Relaxed structures from a DFT study of RuH2(PF3)4 adsorbed on Ru(0001) precovered with 10.1 H per nm²

They can include metastable forms and reference structures, such as a clean host or a free molecule. Learned potentials proposed many of the starting structures, and made any amorphous part.

A slab (F12H18P4Ru101), relaxed in rev-vdW-DF2 with the first 50 atoms held:
135
Lattice="13.5531 0 0 -6.7765 11.7373 0 0 0 27.5" pbc="T T F"
Ru 0 1.565 6
Ru 2.711 1.565 6
Ru 5.421 1.565 6
Ru 8.132 1.565 6
Ru 10.842 1.565 6
Ru -1.355 3.912 6
Ru 1.355 3.912 6
Ru 4.066 3.912 6
Ru 6.777 3.912 6
Ru 9.487 3.912 6
Ru -2.711 6.26 6
Ru 0 6.26 6
Ru 2.711 6.26 6
Ru 5.421 6.26 6
Ru 8.132 6.26 6
Ru -4.066 8.607 6
Ru -1.355 8.607 6
Ru 1.355 8.607 6
Ru 4.066 8.607 6
Ru 6.776 8.607 6
Ru -5.421 10.955 6
Ru -2.711 10.955 6
Ru 0 10.955 6
Ru 2.711 10.955 6
Ru 5.421 10.955 6
Ru 1.355 0.782 8.138
Ru 4.066 0.782 8.138
Ru 6.777 0.782 8.138
Ru 9.487 0.782 8.138
Ru 12.198 0.782 8.138
Ru 0 3.13 8.138
Ru 2.711 3.13 8.138
Ru 5.421 3.13 8.138
Ru 8.132 3.13 8.138
Ru 10.843 3.13 8.138
Ru -1.355 5.477 8.138
Ru 1.355 5.477 8.138
Ru 4.066 5.477 8.138
Ru 6.777 5.477 8.138
Ru 9.487 5.477 8.138
Ru -2.711 7.825 8.138
Ru 0 7.825 8.138
Ru 2.711 7.825 8.138
Ru 5.421 7.825 8.138
Ru 8.132 7.825 8.138
Ru -4.066 10.172 8.138
Ru -1.355 10.172 8.138
Ru 1.355 10.172 8.138
Ru 4.066 10.172 8.138
Ru 6.777 10.172 8.138
Ru -2.706 10.951 10.25
Ru 5.41 10.953 10.248
Ru -0.002 1.559 10.275
Ru 2.71 1.561 10.265
Ru 5.413 1.569 10.27
Ru 8.137 1.562 10.271
Ru 10.845 1.558 10.258
Ru -1.352 3.911 10.259
Ru 1.354 3.913 10.263
Ru 4.064 3.911 10.256
Ru 6.778 3.915 10.264
Ru 9.492 3.911 10.254
Ru 8.136 6.246 10.259
Ru -2.711 6.259 10.262
Ru 0 6.253 10.255
Ru 2.71 6.255 10.266
Ru 5.427 6.266 10.261
Ru -4.055 8.613 10.271
Ru -1.354 8.601 10.259
Ru 1.364 8.609 10.253
Ru 4.071 8.607 10.262
Ru 6.766 8.615 10.26
Ru -5.418 10.944 10.253
Ru 0.007 10.947 10.266
Ru 2.715 10.95 10.252
Ru 1.376 0.753 12.341
Ru 12.193 0.799 12.346
Ru 2.698 7.801 12.316
Ru 4.058 0.766 12.36
Ru 6.762 0.784 12.376
Ru 9.488 0.788 12.353
Ru 0.003 3.087 12.386
Ru 2.725 3.12 12.385
Ru 5.424 3.13 12.357
Ru 8.113 3.138 12.385
Ru 10.839 3.102 12.383
Ru -1.333 5.484 12.386
Ru 1.375 5.511 12.359
Ru 4.072 5.48 12.357
Ru 6.755 5.477 12.361
Ru 9.486 5.462 12.379
Ru -2.683 7.804 12.375
Ru 0.029 7.812 12.358
Ru 5.422 7.812 12.352
Ru 8.117 7.862 12.376
Ru 6.814 10.15 12.362
Ru -4.114 10.185 12.388
Ru -1.359 10.183 12.372
Ru 1.34 10.153 12.351
Ru 4.024 10.15 12.527
H 8.109 0.018 13.368
H 1.36 2.337 13.41
H 9.494 2.34 13.426
H -1.357 2.356 13.444
H 4.04 2.353 13.426
H 6.777 2.362 13.433
H -2.705 4.687 13.406
H 0.01 4.7 13.401
H 2.725 4.727 13.428
H 8.123 4.712 13.435
H 5.402 6.229 13.445
H -1.315 7.029 13.429
H 9.493 6.999 13.354
H -2.728 9.418 13.358
H 0.031 9.363 13.419
H 5.463 10.901 13.363
H -1.373 11.726 13.433
H 7.921 7.884 14.127
P 3.387 9.862 14.627
Ru 7.991 9.565 14.722
F 2.912 8.438 15.156
F 2.252 10.704 15.345
F 13.074 0.617 15.515
F 1.883 0.951 15.615
F 5.561 7.562 15.742
F -2.815 8.019 15.732
P -5.94 11.507 15.723
F 4.473 10.129 15.753
F -2.564 10.394 15.837
P -3.71 9.31 15.898
P 6.874 8.325 16.171
F 7.65 7.057 16.707
F -6.003 11.462 17.299
F -3.834 9.261 17.474
F 6.378 8.873 17.558

A slab (F12H18P4Ru101), relaxed in rev-vdW-DF2 with the first 50 atoms held:
135
Lattice="13.5531 0 0 -6.7765 11.7373 0 0 0 27.5" pbc="T T F"
Ru 0 1.565 6
Ru 2.711 1.565 6
Ru 5.421 1.565 6
Ru 8.132 1.565 6
Ru 10.842 1.565 6
Ru -1.355 3.912 6
Ru 1.355 3.912 6
Ru 4.066 3.912 6
Ru 6.777 3.912 6
Ru 9.487 3.912 6
Ru -2.711 6.26 6
Ru 0 6.26 6
Ru 2.711 6.26 6
Ru 5.421 6.26 6
Ru 8.132 6.26 6
Ru -4.066 8.607 6
Ru -1.355 8.607 6
Ru 1.355 8.607 6
Ru 4.066 8.607 6
Ru 6.776 8.607 6
Ru -5.421 10.955 6
Ru -2.711 10.955 6
Ru 0 10.955 6
Ru 2.711 10.955 6
Ru 5.421 10.955 6
Ru 1.355 0.782 8.138
Ru 4.066 0.782 8.138
Ru 6.777 0.782 8.138
Ru 9.487 0.782 8.138
Ru 12.198 0.782 8.138
Ru 0 3.13 8.138
Ru 2.711 3.13 8.138
Ru 5.421 3.13 8.138
Ru 8.132 3.13 8.138
Ru 10.843 3.13 8.138
Ru -1.355 5.477 8.138
Ru 1.355 5.477 8.138
Ru 4.066 5.477 8.138
Ru 6.777 5.477 8.138
Ru 9.487 5.477 8.138
Ru -2.711 7.825 8.138
Ru 0 7.825 8.138
Ru 2.711 7.825 8.138
Ru 5.421 7.825 8.138
Ru 8.132 7.825 8.138
Ru -4.066 10.172 8.138
Ru -1.355 10.172 8.138
Ru 1.355 10.172 8.138
Ru 4.066 10.172 8.138
Ru 6.777 10.172 8.138
Ru 8.137 1.549 10.264
Ru -0.001 1.566 10.262
Ru 2.702 1.567 10.267
Ru 5.428 1.565 10.263
Ru 10.842 1.565 10.266
Ru -1.354 3.912 10.256
Ru 1.354 3.911 10.258
Ru 4.061 3.911 10.257
Ru 6.781 3.918 10.265
Ru 9.491 3.911 10.259
Ru -2.709 6.256 10.261
Ru -0.003 6.255 10.263
Ru 2.715 6.263 10.258
Ru 5.417 6.256 10.253
Ru 8.131 6.26 10.272
Ru -4.062 8.604 10.263
Ru -1.343 8.608 10.259
Ru 1.364 8.611 10.265
Ru 4.063 8.606 10.279
Ru 6.773 8.607 10.256
Ru 0.012 10.949 10.266
Ru 2.704 10.947 10.265
Ru 5.417 10.95 10.262
Ru -5.42 10.957 10.254
Ru -2.71 10.95 10.264
Ru 12.207 0.76 12.331
Ru 1.393 5.489 12.334
Ru 4.024 5.46 12.337
Ru 0.002 7.79 12.347
Ru 2.719 7.785 12.326
Ru 4.091 10.168 12.329
Ru 6.762 10.195 12.333
Ru 1.346 0.776 12.356
Ru 4.064 0.785 12.382
Ru 6.756 0.802 12.377
Ru 9.513 0.786 12.355
Ru 0.022 3.116 12.393
Ru 5.413 3.133 12.354
Ru 8.112 3.14 12.389
Ru 10.841 3.1 12.385
Ru 2.728 3.162 12.359
Ru -1.332 5.486 12.389
Ru 6.773 5.454 12.357
Ru 9.486 5.47 12.378
Ru -2.699 7.821 12.383
Ru 8.095 7.815 12.391
Ru 5.405 7.859 12.392
Ru -4.051 10.197 12.362
Ru -1.388 10.177 12.372
Ru 1.446 10.11 12.662
H 5.335 6.242 13.349
H 2.706 0.017 13.428
H 8.126 0.042 13.386
H -1.345 2.349 13.412
H 9.511 2.337 13.429
H 1.336 2.362 13.426
H 4.065 2.395 13.43
H 6.775 2.371 13.433
H -2.7 4.685 13.404
H 0.029 4.695 13.412
H 8.124 4.679 13.447
H -4.044 7.047 13.387
H -1.34 7.019 13.441
H -2.714 9.367 13.429
H -0.07 9.393 13.381
H -1.346 11.728 13.432
H -5.509 9.541 13.563
H 7.327 7.345 13.969
Ru 6.75 8.854 14.726
P 1.753 9.773 14.81
F 11.873 0.109 15.199
F 1.36 8.392 15.462
F 3.137 9.97 15.546
F 3.941 7.23 15.618
P 6.223 10.818 15.641
F 0.626 0.13 15.748
F 0.902 10.693 15.771
P 5.457 7.522 15.941
F -3.868 9.561 16.002
F 5.925 6.023 16.112
F 9.204 7.235 16.143
P 8.435 8.609 16.128
F 5.831 10.793 17.171
F 5.265 7.865 17.468
F 8.211 8.753 17.68

A slab (F12H18P4Ru101), relaxed in rev-vdW-DF2 with the first 50 atoms held:
135
Lattice="13.5531 0 0 -6.7765 11.7373 0 0 0 27.5" pbc="T T F"
Ru 0 1.565 6
Ru 2.711 1.565 6
Ru 5.421 1.565 6
Ru 8.132 1.565 6
Ru 10.842 1.565 6
Ru -1.355 3.912 6
Ru 1.355 3.912 6
Ru 4.066 3.912 6
Ru 6.777 3.912 6
Ru 9.487 3.912 6
Ru -2.711 6.26 6
Ru 0 6.26 6
Ru 2.711 6.26 6
Ru 5.421 6.26 6
Ru 8.132 6.26 6
Ru -4.066 8.607 6
Ru -1.355 8.607 6
Ru 1.355 8.607 6
Ru 4.066 8.607 6
Ru 6.776 8.607 6
Ru -5.421 10.955 6
Ru -2.711 10.955 6
Ru 0 10.955 6
Ru 2.711 10.955 6
Ru 5.421 10.955 6
Ru 1.355 0.782 8.138
Ru 4.066 0.782 8.138
Ru 6.777 0.782 8.138
Ru 9.487 0.782 8.138
Ru 12.198 0.782 8.138
Ru 0 3.13 8.138
Ru 2.711 3.13 8.138
Ru 5.421 3.13 8.138
Ru 8.132 3.13 8.138
Ru 10.843 3.13 8.138
Ru -1.355 5.477 8.138
Ru 1.355 5.477 8.138
Ru 4.066 5.477 8.138
Ru 6.777 5.477 8.138
Ru 9.487 5.477 8.138
Ru -2.711 7.825 8.138
Ru 0 7.825 8.138
Ru 2.711 7.825 8.138
Ru 5.421 7.825 8.138
Ru 8.132 7.825 8.138
Ru -4.066 10.172 8.138
Ru -1.355 10.172 8.138
Ru 1.355 10.172 8.138
Ru 4.066 10.172 8.138
Ru 6.777 10.172 8.138
Ru 1.368 8.608 10.247
Ru 4.06 8.603 10.247
Ru 0.004 1.561 10.277
Ru 2.707 1.565 10.268
Ru 5.418 1.567 10.265
Ru 8.143 1.565 10.271
Ru 10.848 1.556 10.268
Ru -1.351 3.913 10.265
Ru 1.353 3.911 10.259
Ru 4.066 3.914 10.268
Ru 6.779 3.909 10.262
Ru 9.485 3.913 10.258
Ru -2.708 6.257 10.259
Ru -0.003 6.26 10.262
Ru 2.707 6.259 10.261
Ru 5.422 6.264 10.27
Ru 8.136 6.267 10.274
Ru -4.062 8.607 10.264
Ru -1.355 8.603 10.255
Ru 6.767 8.608 10.259
Ru 0.007 10.947 10.265
Ru -5.413 10.961 10.252
Ru -2.705 10.954 10.265
Ru 2.708 10.951 10.257
Ru 5.415 10.952 10.265
Ru 12.18 0.772 12.341
Ru 0.032 7.842 12.339
Ru 2.693 7.805 12.314
Ru 5.403 7.822 12.33
Ru 1.324 10.143 12.33
Ru 6.769 10.206 12.337
Ru 1.373 0.754 12.399
Ru 4.062 0.78 12.358
Ru 6.772 0.769 12.38
Ru 9.499 0.776 12.364
Ru 0.001 3.114 12.384
Ru 2.713 3.122 12.386
Ru 5.42 3.126 12.386
Ru 8.13 3.127 12.388
Ru 10.836 3.115 12.385
Ru -1.33 5.483 12.389
Ru 1.365 5.507 12.358
Ru 4.053 5.501 12.359
Ru 6.756 5.489 12.39
Ru 9.487 5.476 12.387
Ru -2.684 7.824 12.382
Ru 8.124 7.823 12.368
Ru -4.093 10.195 12.384
Ru -1.34 10.161 12.351
Ru 4.043 10.149 12.457
H 8.111 0.005 13.385
H 1.359 2.314 13.414
H 6.775 2.338 13.428
H 9.505 2.337 13.432
H 4.05 2.373 13.42
H 12.181 2.371 13.403
H -2.704 4.692 13.415
H 0.006 4.714 13.42
H 2.706 4.744 13.422
H 5.413 4.723 13.424
H 8.128 4.699 13.421
H -4.058 7.045 13.415
H -1.326 7.057 13.422
H 6.751 7.055 13.418
H -2.683 9.382 13.373
H -1.328 11.707 13.408
H -5.004 9.437 13.766
H 6.492 10.596 14.058
P 3.629 9.829 14.609
Ru -5.454 10.903 14.764
F 3.63 8.358 15.215
F 2.26 10.284 15.274
F 4.066 0.909 15.587
F 12.446 1.298 15.595
F 4.557 10.473 15.727
F -2.338 10.291 15.751
P -3.532 11.316 15.799
P 0.353 0.803 15.918
F 6.486 8.256 15.869
F 1.057 2.213 16.015
P 7.678 9.241 16.171
F 8.805 8.153 16.374
F -3.632 11.418 17.375
F 0.15 0.583 17.464
F 7.363 9.51 17.687

A slab (F12H18P4Ru101), relaxed in rev-vdW-DF2 with the first 50 atoms held:
135
Lattice="13.5531 0 0 -6.7765 11.7373 0 0 0 27.5" pbc="T T F"
Ru 0 1.565 6
Ru 2.711 1.565 6
Ru 5.421 1.565 6
Ru 8.132 1.565 6
Ru 10.842 1.565 6
Ru -1.355 3.912 6
Ru 1.355 3.912 6
Ru 4.066 3.912 6
Ru 6.777 3.912 6
Ru 9.487 3.912 6
Ru -2.711 6.26 6
Ru 0 6.26 6
Ru 2.711 6.26 6
Ru 5.421 6.26 6
Ru 8.132 6.26 6
Ru -4.066 8.607 6
Ru -1.355 8.607 6
Ru 1.355 8.607 6
Ru 4.066 8.607 6
Ru 6.776 8.607 6
Ru -5.421 10.955 6
Ru -2.711 10.955 6
Ru 0 10.955 6
Ru 2.711 10.955 6
Ru 5.421 10.955 6
Ru 1.355 0.782 8.138
Ru 4.066 0.782 8.138
Ru 6.777 0.782 8.138
Ru 9.487 0.782 8.138
Ru 12.198 0.782 8.138
Ru 0 3.13 8.138
Ru 2.711 3.13 8.138
Ru 5.421 3.13 8.138
Ru 8.132 3.13 8.138
Ru 10.843 3.13 8.138
Ru -1.355 5.477 8.138
Ru 1.355 5.477 8.138
Ru 4.066 5.477 8.138
Ru 6.777 5.477 8.138
Ru 9.487 5.477 8.138
Ru -2.711 7.825 8.138
Ru 0 7.825 8.138
Ru 2.711 7.825 8.138
Ru 5.421 7.825 8.138
Ru 8.132 7.825 8.138
Ru -4.066 10.172 8.138
Ru -1.355 10.172 8.138
Ru 1.355 10.172 8.138
Ru 4.066 10.172 8.138
Ru 6.777 10.172 8.138
Ru 5.41 10.951 10.248
Ru -0.007 1.561 10.262
Ru 2.711 1.56 10.263
Ru 5.416 1.57 10.261
Ru 8.137 1.561 10.27
Ru 10.844 1.559 10.257
Ru -1.348 3.91 10.262
Ru 1.356 3.915 10.259
Ru 4.061 3.911 10.26
Ru 6.779 3.916 10.264
Ru 9.494 3.911 10.256
Ru 8.136 6.246 10.259
Ru -2.71 6.256 10.262
Ru -0.001 6.253 10.254
Ru 2.71 6.257 10.265
Ru 5.426 6.266 10.264
Ru -4.055 8.611 10.265
Ru -1.356 8.604 10.258
Ru 1.365 8.608 10.251
Ru 4.071 8.606 10.264
Ru 6.767 8.617 10.262
Ru -5.42 10.948 10.268
Ru 0.003 10.947 10.266
Ru -2.707 10.953 10.255
Ru 2.716 10.951 10.252
Ru 1.35 0.803 12.333
Ru 9.488 0.79 12.35
Ru 12.208 0.808 12.343
Ru 2.694 7.798 12.315
Ru 4.065 0.795 12.381
Ru 6.761 0.782 12.375
Ru 0.03 3.076 12.363
Ru 2.701 3.128 12.361
Ru 5.421 3.134 12.354
Ru 8.114 3.138 12.386
Ru 10.84 3.104 12.386
Ru -1.337 5.485 12.387
Ru 1.371 5.492 12.357
Ru 4.074 5.477 12.359
Ru 6.755 5.472 12.361
Ru 9.486 5.459 12.38
Ru -2.683 7.811 12.375
Ru 0.026 7.813 12.355
Ru 5.425 7.817 12.358
Ru 8.113 7.859 12.374
Ru 6.802 10.144 12.373
Ru -4.131 10.151 12.429
Ru -1.349 10.173 12.373
Ru 1.339 10.155 12.351
Ru 4.02 10.148 12.525
H 9.51 6.997 13.348
H 8.109 0.017 13.367
H -1.332 2.34 13.44
H 4.035 2.348 13.424
H 9.499 2.341 13.427
H 6.777 2.361 13.429
H -2.704 4.687 13.411
H 0.02 4.689 13.395
H 2.704 4.722 13.429
H 8.123 4.709 13.439
H 5.397 6.232 13.442
H -1.315 7.028 13.429
H -2.724 9.397 13.375
H 0.04 9.363 13.424
H 5.444 10.914 13.362
H -4.038 11.716 13.39
H -1.367 11.734 13.43
H 7.898 7.787 14.13
P 3.349 9.815 14.609
Ru 7.9 9.452 14.742
F 2.819 8.389 15.091
F 2.241 10.677 15.344
F 1.641 0.909 15.528
F 12.869 0.431 15.589
P -6.091 11.399 15.731
F 5.486 7.44 15.777
F -2.878 7.956 15.751
F 4.426 9.993 15.762
P -3.804 9.223 15.924
F -2.685 10.336 15.865
P 6.801 8.206 16.192
F 7.586 6.939 16.719
F -6.05 11.386 17.309
F -3.925 9.164 17.5
F 6.32 8.755 17.583

A slab (F12H18P4Ru101), relaxed in rev-vdW-DF2 with the first 50 atoms held:
135
Lattice="13.5531 0 0 -6.7765 11.7373 0 0 0 27.5" pbc="T T F"
Ru 0 1.565 6
Ru 2.711 1.565 6
Ru 5.421 1.565 6
Ru 8.132 1.565 6
Ru 10.842 1.565 6
Ru -1.355 3.912 6
Ru 1.355 3.912 6
Ru 4.066 3.912 6
Ru 6.777 3.912 6
Ru 9.487 3.912 6
Ru -2.711 6.26 6
Ru 0 6.26 6
Ru 2.711 6.26 6
Ru 5.421 6.26 6
Ru 8.132 6.26 6
Ru -4.066 8.607 6
Ru -1.355 8.607 6
Ru 1.355 8.607 6
Ru 4.066 8.607 6
Ru 6.776 8.607 6
Ru -5.421 10.955 6
Ru -2.711 10.955 6
Ru 0 10.955 6
Ru 2.711 10.955 6
Ru 5.421 10.955 6
Ru 1.355 0.782 8.138
Ru 4.066 0.782 8.138
Ru 6.777 0.782 8.138
Ru 9.487 0.782 8.138
Ru 12.198 0.782 8.138
Ru 0 3.13 8.138
Ru 2.711 3.13 8.138
Ru 5.421 3.13 8.138
Ru 8.132 3.13 8.138
Ru 10.843 3.13 8.138
Ru -1.355 5.477 8.138
Ru 1.355 5.477 8.138
Ru 4.066 5.477 8.138
Ru 6.777 5.477 8.138
Ru 9.487 5.477 8.138
Ru -2.711 7.825 8.138
Ru 0 7.825 8.138
Ru 2.711 7.825 8.138
Ru 5.421 7.825 8.138
Ru 8.132 7.825 8.138
Ru -4.066 10.172 8.138
Ru -1.355 10.172 8.138
Ru 1.355 10.172 8.138
Ru 4.066 10.172 8.138
Ru 6.777 10.172 8.138
Ru -0.005 1.57 10.254
Ru 2.71 1.561 10.259
Ru 5.424 1.563 10.266
Ru 8.135 1.567 10.262
Ru 10.844 1.558 10.27
Ru -1.351 3.912 10.263
Ru 1.365 3.909 10.253
Ru 4.064 3.914 10.271
Ru 6.775 3.912 10.268
Ru 9.491 3.911 10.261
Ru -2.711 6.256 10.272
Ru -0.002 6.261 10.26
Ru 2.708 6.26 10.263
Ru 5.426 6.254 10.258
Ru 8.136 6.261 10.258
Ru -4.065 8.607 10.268
Ru -1.356 8.607 10.267
Ru 1.361 8.607 10.271
Ru 4.071 8.603 10.262
Ru 6.77 8.609 10.263
Ru 0 10.95 10.26
Ru -5.419 10.957 10.255
Ru -2.712 10.959 10.274
Ru 2.715 10.954 10.261
Ru 5.429 10.951 10.262
Ru 1.34 0.784 12.336
Ru 0.021 3.13 12.338
Ru 2.71 3.106 12.343
Ru 6.797 5.489 12.342
Ru 5.436 7.804 12.343
Ru 8.107 7.822 12.342
Ru 6.809 10.159 12.342
Ru 4.049 0.821 12.369
Ru 6.79 0.775 12.367
Ru 9.459 0.77 12.367
Ru 12.238 0.78 12.362
Ru 5.416 3.133 12.368
Ru 8.13 3.131 12.364
Ru 10.852 3.147 12.395
Ru -1.335 5.468 12.365
Ru 1.349 5.455 12.362
Ru 4.079 5.497 12.367
Ru 9.447 5.475 12.368
Ru -2.731 7.833 12.395
Ru 0.005 7.801 12.393
Ru 2.735 7.81 12.364
Ru -4.095 10.171 12.366
Ru -1.34 10.182 12.392
Ru 1.357 10.199 12.366
Ru 4.071 10.171 12.397
H 2.661 0.031 13.422
H 5.428 0.014 13.418
H -1.314 2.348 13.418
H 6.775 2.344 13.42
H 9.486 2.365 13.415
H 2.69 4.676 13.41
H 5.422 4.727 13.421
H 10.839 4.677 13.424
H -1.342 7.034 13.427
H 1.359 7.013 13.418
H 9.441 7.041 13.427
H -2.729 9.392 13.42
H 0.003 9.397 13.418
H 2.729 9.398 13.417
H 5.452 9.378 13.405
H 4.078 11.727 13.405
H 4.497 10.02 15.459
F 4.791 7.137 15.793
F -6.657 11.622 15.828
F 9.024 0.626 15.914
F 1.207 10.228 16.004
F 2.467 7.502 16.112
F 11.916 1.441 16.19
P 12.458 0.094 16.799
P 3.838 7.93 16.757
P 2.326 11.037 16.765
H 5.833 9.368 17.13
Ru 4.343 10.074 17.103
F -0.3 0.693 18.018
F 3.855 6.916 17.962
F 1.447 11.518 17.988
P 4.295 10.07 19.366
F 3.146 9.288 20.111
F 4.169 11.44 20.138
F 5.518 9.478 20.162

A slab (F12H18P4Ru101), relaxed in rev-vdW-DF2 with the first 50 atoms held:
135
Lattice="13.5531 0 0 -6.7765 11.7373 0 0 0 27.5" pbc="T T F"
Ru 0 1.565 6
Ru 2.711 1.565 6
Ru 5.421 1.565 6
Ru 8.132 1.565 6
Ru 10.842 1.565 6
Ru -1.355 3.912 6
Ru 1.355 3.912 6
Ru 4.066 3.912 6
Ru 6.776 3.912 6
Ru 9.487 3.912 6
Ru -2.711 6.26 6
Ru 0 6.26 6
Ru 2.711 6.26 6
Ru 5.421 6.26 6
Ru 8.132 6.26 6
Ru -4.066 8.607 6
Ru -1.355 8.607 6
Ru 1.355 8.607 6
Ru 4.066 8.607 6
Ru 6.776 8.607 6
Ru -5.421 10.955 6
Ru -2.711 10.955 6
Ru 0 10.955 6
Ru 2.711 10.955 6
Ru 5.421 10.955 6
Ru 1.355 0.782 8.138
Ru 4.066 0.782 8.138
Ru 6.776 0.782 8.138
Ru 9.487 0.782 8.138
Ru 12.198 0.782 8.138
Ru 0 3.13 8.138
Ru 2.711 3.13 8.138
Ru 5.421 3.13 8.138
Ru 8.132 3.13 8.138
Ru 10.842 3.13 8.138
Ru -1.355 5.477 8.138
Ru 1.355 5.477 8.138
Ru 4.066 5.477 8.138
Ru 6.776 5.477 8.138
Ru 9.487 5.477 8.138
Ru -2.711 7.825 8.138
Ru 0 7.825 8.138
Ru 2.711 7.825 8.138
Ru 5.421 7.825 8.138
Ru 8.132 7.825 8.138
Ru -4.066 10.172 8.138
Ru -1.355 10.172 8.138
Ru 1.355 10.172 8.138
Ru 4.066 10.172 8.138
Ru 6.776 10.172 8.138
Ru -0.005 1.57 10.254
Ru 2.71 1.561 10.259
Ru 5.424 1.563 10.266
Ru 8.135 1.567 10.262
Ru 10.844 1.558 10.27
Ru -1.351 3.912 10.263
Ru 1.365 3.909 10.254
Ru 4.064 3.914 10.272
Ru 6.775 3.912 10.268
Ru 9.49 3.911 10.262
Ru -2.711 6.256 10.272
Ru -0.001 6.26 10.26
Ru 2.708 6.26 10.263
Ru 5.425 6.254 10.258
Ru 8.136 6.261 10.258
Ru -4.065 8.607 10.268
Ru -1.356 8.606 10.267
Ru 1.361 8.607 10.271
Ru 4.071 8.603 10.262
Ru 6.769 8.609 10.264
Ru 0 10.95 10.26
Ru -5.419 10.957 10.255
Ru -2.712 10.958 10.275
Ru 2.715 10.954 10.261
Ru 5.428 10.951 10.262
Ru 1.339 0.784 12.336
Ru 0.021 3.13 12.338
Ru 2.71 3.106 12.344
Ru 6.796 5.489 12.343
Ru 5.436 7.803 12.344
Ru 8.107 7.822 12.342
Ru 6.809 10.159 12.342
Ru 4.048 0.821 12.37
Ru 6.789 0.775 12.367
Ru 9.459 0.769 12.366
Ru 12.238 0.78 12.362
Ru 5.416 3.133 12.369
Ru 8.13 3.131 12.364
Ru 10.852 3.147 12.395
Ru -1.336 5.468 12.365
Ru 1.349 5.454 12.362
Ru 4.079 5.497 12.367
Ru 9.446 5.475 12.368
Ru -2.731 7.833 12.395
Ru 0.005 7.801 12.393
Ru 2.735 7.81 12.364
Ru -4.095 10.171 12.366
Ru -1.34 10.182 12.392
Ru 1.356 10.199 12.366
Ru 4.07 10.171 12.397
H 2.66 0.031 13.422
H 5.429 0.014 13.418
H -1.314 2.347 13.418
H 6.776 2.343 13.42
H 9.486 2.365 13.415
H 2.689 4.676 13.41
H 5.422 4.727 13.421
H 10.839 4.677 13.423
H -1.342 7.034 13.427
H 1.36 7.013 13.418
H 9.44 7.041 13.427
H -2.73 9.392 13.42
H 0.003 9.397 13.418
H 2.728 9.396 13.416
H 5.45 9.378 13.407
H 4.078 11.726 13.406
H 4.357 9.982 15.477
F 4.469 7.099 15.824
F 6.837 11.442 15.832
F 9.025 0.736 15.915
F 1.092 10.395 15.972
F 11.959 1.369 16.187
F 2.172 7.593 16.16
P 3.571 7.949 16.79
P 2.24 11.139 16.757
P 5.639 11.732 16.803
Ru 4.195 10.063 17.119
H 5.641 9.272 17.17
F -0.305 0.549 18.02
F 3.542 6.944 18.003
F 1.368 11.657 17.968
P 4.122 10.091 19.38
F 2.913 9.399 20.121
F 4.082 11.475 20.135
F 5.292 9.426 20.198
